DFT results

At the r2SCAN level, TiSi2 (Fddd) (C54 structure, axes b < a < c, in uniaxial strain normal to (010), lateral lattice held) (remark: past the first instability in r2SCAN) shows a tension-positive in-plane direct stress along [100] at the highest stress reached of 1.04 GPa, an in-plane normal stress perpendicular to [100] at maximum stress (tension positive) of 9.92 GPa, a minimum Ti–Si distance at maximum stress among atoms that are neighbors in the unstrained crystal of 2.65 Å, a maximum Ti–Si bond length at peak stress (bonds as defined in the unstrained crystal) of 3.17 Å, a minimum Si–Si distance at maximum stress among atoms that are neighbors in the unstrained crystal of 2.66 Å and a d_max(Si–Si) at peak stress over the neighbour pairs of the undeformed lattice of 3.15 Å.